DFT results

Within DFT-HSE06, Mo1 O6 W1 (Pm, monoclinic) (remark: doubtful: it includes the strain energy of another functional's geometry) is found to have an energy per atom referenced to the P21/m-ordered phase with 0% unlike pairs of -1.531 meV/atom.
Within DFT (LDA), Br2 Cd1 Cl2 Hg1 (Pm, monoclinic) (remark: doubtful: it includes the strain energy of another functional's geometry) is found to have an energy per atom referenced to the P21/m-ordered phase with 0% unlike pairs of 0.345 meV/atom.